With HSE06, we obtain for CsGeI6Sb (P-31m) a total-energy difference E − E(ordered P312) of 59.76 meV per atom.
Calculations on MnPdPtO6 (P-31m) with r2SCAN (remark: not the ground state; doubtful: it includes the strain energy of another functional's geometry) yield a total-energy difference E − E(ordered P312) of 8.165 meV per atom.
With HSE06, we obtain for AsBaO6V (P-31m) a total-energy difference E − E(ordered P312) of -20.47 meV per atom.
With r2SCAN, we obtain for CuF6LiNa (P-31m) (remark: doubtful: it includes the strain energy of another functional's geometry) a total-energy difference E − E(ordered P312) of 151.8 meV per atom.
With r2SCAN, we obtain for CuIO6Sr (P-31m) (remark: doubtful) a total-energy difference E − E(ordered P312) of 419.8 meV per atom.
With PET-OMat-S (machine-learned potential), we obtain for SnTiPtSe6 (P-31m) (remark: doubtful: it includes the strain energy of another functional's geometry) a total-energy difference E − E(ordered P312) of -27.98 meV per atom.
Calculations on RbLiPtF6 (P-31m) with rSCAN (remark: doubtful: it includes the strain energy of another functional's geometry) yield a total-energy difference E − E(ordered P312) of 576.9 meV per atom.
With rSCAN, we obtain for CuO6SrTe (P-31m) (remark: doubtful: it includes the strain energy of another functional's geometry) a total-energy difference E − E(ordered P312) of 274.1 meV per atom.
Calculations on RbPtO6I (P-31m) with OFR2 (remark: doubtful: it includes the strain energy of another functional's geometry) yield a total-energy difference E − E(ordered P312) of 247.1 meV per atom.
With MS2, we obtain for F6Na2Te (P-31m) (P-31m order with 33% unlike pairs) a total-energy difference E − E(ordered P312) of 382.1 meV per atom.
Calculations on RbCaSbBr6 (P-31c) with PBEsol0 (remark: doubtful: it includes the strain energy of another functional's geometry) yield a total-energy difference E − E(ordered P312) of -0.264 meV per atom.
With HSE06, we obtain for SrSbAsO6 (P-31c) (remark: doubtful: it includes the strain energy of another functional's geometry) a total-energy difference E − E(ordered P312) of -1.583 meV per atom.
With LDA, we obtain for BiBr6CsSn (P-31c) (remark: doubtful: it includes the strain energy of another functional's geometry) a total-energy difference E − E(ordered P312) of -0.054 meV per atom.
With vdW-DF, we obtain for BaIrAlO6 (P-31m) (remark: doubtful: it includes the strain energy of another functional's geometry) a total-energy difference E − E(ordered P312) of 180.5 meV per atom.
Calculations on O6SbYZr (P-31c) with LDA (remark: doubtful: it includes the strain energy of another functional's geometry) yield a total-energy difference E − E(ordered P312) of -2.409 meV per atom.
With TM, we obtain for BaO6PtRu (P-31m) (remark: doubtful: it includes the strain energy of another functional's geometry) a total-energy difference E − E(ordered P312) of 18.06 meV per atom.
With HSE06, we obtain for HfPtS6Sn (P-31m) (remark: doubtful: it includes the strain energy of another functional's geometry) a total-energy difference E − E(ordered P312) of -45.18 meV per atom.
With HSE12s, we obtain for Cl6CsFeMn (P-31c) (remark: not the ground state; doubtful: it includes the strain energy of another functional's geometry) a total-energy difference E − E(ordered P312) of -0.092 meV per atom.
Calculations on CoIrO6Pb (P-31m) with mBEEF (remark: doubtful: it includes the strain energy of another functional's geometry) yield a total-energy difference E − E(ordered P312) of 75.49 meV per atom.
With TM, we obtain for Au7CuPd (P-31m) (remark: doubtful: it includes the strain energy of another functional's geometry) a total-energy difference E − E(ordered P312) of 7.749 meV per atom.
Calculations on BiBr6CaCs (P-31m) with r2SCAN0 (remark: doubtful: it includes the strain energy of another functional's geometry) yield a total-energy difference E − E(ordered P312) of 73.17 meV per atom.
With SCAN0, we obtain for O6RuSrTe (P-31c) (remark: doubtful: it includes the strain energy of another functional's geometry) a total-energy difference E − E(ordered P312) of -0.043 meV per atom.
With WC, we obtain for BaPtS6Te (P-31c) (remark: doubtful: it includes the strain energy of another functional's geometry) a total-energy difference E − E(ordered P312) of 0.142 meV per atom.
With mBEEF, we obtain for FeO6PbTe (P-31m) (remark: doubtful: it includes the strain energy of another functional's geometry) a total-energy difference E − E(ordered P312) of 148.9 meV per atom.